GGA-PBE run on Hf3Ni4Si4 [Immm] finished: computed band gap = 0.0 eV
r²SCAN run on Th6InAlC2 [Fm-3m] finished: bulk modulus = 90 GPa
GGA-PBE run on Heusler Pd2TiAl [Fm-3m] finished: density = 7.81 g/cm³, energy above competing phases = -28 meV/atom, cohesive energy = 4.79 eV/atom, states at Fermi level = 0.90 per eV per atom
HSE run on Tl2PbTeBr2 [P3m1] finished: computed least direct gap = 1.55 eV
r2SCAN+rVV10 run on Th(SO4)2 [I-4m2] finished: volume = 13 Å³ per atom
r²SCAN run on KGaO2 [Pna21] finished: computed least direct gap = 3.79 eV
r²SCAN run on Mg3Zr4In13 [P4/m] finished: bulk modulus = 72 GPa
r2SCAN+rVV10 run on TaTe4I [P-1] finished: volume = 33 Å³ per atom
r2SCAN+U+rVV10 run on YAcNi2O5 [P4/mmm] finished: magnetic moment = 0.0 μB per atom
an optimally tuned hybrid (PBE-based, with a spin-orbit correction) run on Cs2TlBiF6 [Fm-3m] finished: computed excess of the least direct gap over the band gap, by the optimally tuned hybrid = 0.00 eV
r²SCAN run on FeZnAs [P4/nmm] finished: computed band gap = 0.0 eV
r2SCAN+rVV10 run on PtIn2Se4 [C2/m] finished: volume = 26 Å³ per atom
r²SCAN run on MgFeInTe4 [P3m1] finished: largest atomic moment = 3.49 μB, magnetisation = 0.00 T
HSE run on Sr2EuSnS4 [Cmmm] finished: computed band gap = 1.9 eV
r²SCAN run on Mn4TaS8 [P1] (remark: the magnetic order is undecided) finished: magnetic moment = 0.7 μB per atom
r2SCAN+rVV10 run on Sc4P3 [R-3m] finished: volume = 20 Å³ per atom
r2SCAN+U run on Fr4MnO4F [P21/m] (remark: the crystal is unstable) finished: energy to give off O2 = 5.01 eV per molecule
r²SCAN run on RbC2N3 [R3], no spin finished: shear modulus = 31 GPa, Young's modulus = 79 GPa
r2SCAN+rVV10 run on NaV2F6 [C2/m] finished: energy above competing phases = 17 meV/atom
HSEsol run on orthorhombic CsAgCl2 finished: computed band gap = 3.6 eV; vs experiment: optical gap = 4.38 eV (powder, indirect, microcrystals grown with NaCl additive (Na/Ag = 0.5), Tauc plot)
GGA-PBE run on Mn2PdPt [I4/mmm] finished: computed band gap = 0.0 eV
r²SCAN run on Ta5VP2 [C2] finished: magnetic moment = 0.0 μB per atom
GGA-PBE run on TmPd4In3 [P4/mmm] finished: shear modulus = 32.9 GPa, Young's modulus = 90 GPa
r2SCAN+rVV10 run on Y2ScH3Te3 [P63/mmc] finished: magnetic moment = 0.0 μB per atom
r2SCAN+U run on SrFe2O4 [F-43m] finished: magnetic moment = 0.0 μB per atom
r²SCAN run on ZrNi3Be2 [P-62m] finished: volume = 12 Å³ per atom
r²SCAN run on VMo3 [Fm-3m] finished: shear modulus = 108 GPa, Young's modulus = 284 GPa
r²SCAN run on CsFe(CO3)2 [R-3c] finished: formation energy = -1.7 eV per atom
r²SCAN run on Lu4Ta2O11 [Cm] finished: electronic permittivity by r2SCAN = 4.47
r²SCAN run on SrCaGe [Pnma] finished: density = 3.26 g/cm³, energy above competing phases = 59 meV/atom, cohesive energy = 3.26 eV/atom
HSE run on rruffite (Ca2Cu(AsO4)2·2H2O) finished: computed band gap = 4.4 eV
r2SCAN+rVV10 run on Rb2Nb3Cl9 [C2/m] finished: magnetic moment = 0.0 μB per atom